Computed values

With scalar-relativistic PBE0, we obtain for an isolated pair of neutral C and Pb atoms (lowest electronic state found, head-on collision, by centre-of-mass energy) (remark: not checked against measurements; lacks spin-orbit coupling, which matters here) a turning-point distance for a collision energy of 1 eV of 1.593 Å, a turning-point distance for a collision energy of 3 eV of 1.508 Å, a turning-point distance for a collision energy of 10 eV of 1.347 Å, a turning-point distance for a collision energy of 30 eV of 1.145 Å and a turning-point distance for a collision energy of 100 eV of 0.894 Å.
Calculations on an isolated pair of neutral H and Si atoms (lowest electronic state found, head-on collision, by centre-of-mass energy) with scalar-relativistic Hartree-Fock (remark: not checked against measurements) yield a turning-point distance for a collision energy of 1000 eV of 0.1095 Å.
With scalar-relativistic PBE0, we obtain for the Na + W system (two neutral atoms in free space) (head-on impact, CM-frame energies, lowest electronic state obtained) (remark: not checked against measurements) a turning-point distance for a collision energy of 300 eV of 0.740 Å, a turning-point distance for a collision energy of 1000 eV of 0.527 Å and a turning-point distance for a collision energy of 3000 eV of 0.3621 Å.
Calculations on an isolated pair of neutral Zr and Ta atoms (lowest electronic state found, head-on collision, by centre-of-mass energy) with scalar-relativistic MP2 (remark: not checked against measurements) yield a turning-point distance for a collision energy of 300 eV of 0.932 Å, a turning-point distance for a collision energy of 1000 eV of 0.698 Å and a turning-point distance for a collision energy of 3000 eV of 0.516 Å.
Calculations on the Y + Zr system (two neutral atoms in free space) (head-on impact, CM-frame energies, lowest electronic state obtained) with scalar-relativistic ωB97M-V (remark: not checked against measurements) yield a turning-point distance for a collision energy of 1000 eV of 0.648 Å and a turning-point distance for a collision energy of 3000 eV of 0.4641 Å.
With scalar-relativistic CCSD(T), we obtain for an isolated pair of neutral Nb and Re atoms (lowest electronic state found, head-on collision, by centre-of-mass energy) (remark: not checked against measurements; less sure, as one determinant describes the pair poorly) a turning-point distance for a collision energy of 300 eV of 0.939 Å.
With scalar-relativistic ωB97M-V, we obtain for the Al + Bi system (two neutral atoms in free space) (head-on impact, CM-frame energies, lowest electronic state obtained) (remark: not checked against measurements) a turning-point distance for a collision energy of 300 eV of 0.830 Å, a turning-point distance for a collision energy of 1000 eV of 0.584 Å and a turning-point distance for a collision energy of 3000 eV of 0.4044 Å.
With scalar-relativistic ωB97M-V, we obtain for the O + Mo system (two neutral atoms in free space) (head-on impact, CM-frame energies, lowest electronic state obtained) (remark: not checked against measurements) a turning-point distance for a collision energy of 1 eV of 1.294 Å, a turning-point distance for a collision energy of 3 eV of 1.256 Å, a turning-point distance for a collision energy of 10 eV of 1.162 Å, a turning-point distance for a collision energy of 30 eV of 1.020 Å, a turning-point distance for a collision energy of 100 eV of 0.826 Å and a turning-point distance for a collision energy of 300 eV of 0.643 Å.
With scalar-relativistic ωB97M-V, we obtain for an isolated pair of neutral N and In atoms (lowest electronic state found, head-on collision, by centre-of-mass energy) (remark: not checked against measurements) a turning-point distance for a collision energy of 1 eV of 1.628 Å, a turning-point distance for a collision energy of 3 eV of 1.518 Å, a turning-point distance for a collision energy of 10 eV of 1.329 Å, a turning-point distance for a collision energy of 30 eV of 1.117 Å, a turning-point distance for a collision energy of 100 eV of 0.864 Å and a turning-point distance for a collision energy of 300 eV of 0.649 Å.
With scalar-relativistic MP2, we obtain for an isolated pair of neutral F and Hf atoms (lowest electronic state found, head-on collision, by centre-of-mass energy) (remark: not checked against measurements) a turning-point distance for a collision energy of 300 eV of 0.688 Å, a turning-point distance for a collision energy of 1000 eV of 0.4896 Å and a turning-point distance for a collision energy of 3000 eV of 0.3352 Å.
Calculations on the Kr + Tl system (two neutral atoms in free space) (head-on impact, CM-frame energies, lowest electronic state obtained) with scalar-relativistic CCSD(T) (remark: not checked against measurements) yield a turning-point distance for a collision energy of 300 eV of 0.971 Å, a turning-point distance for a collision energy of 1000 eV of 0.718 Å and a turning-point distance for a collision energy of 3000 eV of 0.522 Å.
Calculations on the Mo + Ag system (two neutral atoms in free space) (head-on impact, CM-frame energies, lowest electronic state obtained) with scalar-relativistic r2SCAN (remark: not checked against measurements) yield a turning-point distance for a collision energy of 1 eV of 2.061 Å, a turning-point distance for a collision energy of 3 eV of 1.925 Å, a turning-point distance for a collision energy of 10 eV of 1.696 Å, a turning-point distance for a collision energy of 30 eV of 1.446 Å, a turning-point distance for a collision energy of 100 eV of 1.160 Å and a turning-point distance for a collision energy of 300 eV of 0.922 Å.
Calculations on an isolated pair of neutral N and Te atoms (lowest electronic state found, head-on collision, by centre-of-mass energy) with scalar-relativistic r2SCAN (remark: not checked against measurements) yield a turning-point distance for a collision energy of 1 eV of 1.502 Å, a turning-point distance for a collision energy of 3 eV of 1.445 Å, a turning-point distance for a collision energy of 10 eV of 1.324 Å, a turning-point distance for a collision energy of 30 eV of 1.154 Å, a turning-point distance for a collision energy of 100 eV of 0.909 Å and a turning-point distance for a collision energy of 300 eV of 0.671 Å.
Calculations on an isolated pair of neutral W and Hg atoms (lowest electronic state found, head-on collision, by centre-of-mass energy) with scalar-relativistic MP2 (remark: not checked against measurements; lacks spin-orbit coupling, which matters here; less sure, as one determinant describes the pair poorly) yield a turning-point distance for a collision energy of 10 eV of 1.830 Å.
With scalar-relativistic MP2, we obtain for the Ar + Sn system (two neutral atoms in free space) (head-on impact, CM-frame energies, lowest electronic state obtained) (remark: not checked against measurements) a turning-point distance for a collision energy of 1 eV of 2.335 Å, a turning-point distance for a collision energy of 3 eV of 2.051 Å, a turning-point distance for a collision energy of 10 eV of 1.728 Å, a turning-point distance for a collision energy of 30 eV of 1.435 Å, a turning-point distance for a collision energy of 100 eV of 1.109 Å and a turning-point distance for a collision energy of 300 eV of 0.833 Å.
Calculations on the Re + Hg system (two neutral atoms in free space) (head-on impact, CM-frame energies, lowest electronic state obtained) with scalar-relativistic ωB97M-V (remark: not checked against measurements) yield a turning-point distance for a collision energy of 300 eV of 1.023 Å, a turning-point distance for a collision energy of 1000 eV of 0.782 Å and a turning-point distance for a collision energy of 3000 eV of 0.590 Å.